Computed values

1. melt-quenched amorphous InGaZnO4 (quench rate 3 K/ps), O atom (bonded to 1 In, 1 Ga and 2 Zn at 1.92 to 2.17 Å), quenched structure 1, no defects: r2SCAN (remark: such values missed their lab check; a learned potential made the glass) NQCC C_Q for ¹⁷O 1.82 MHz, ηQ 0.58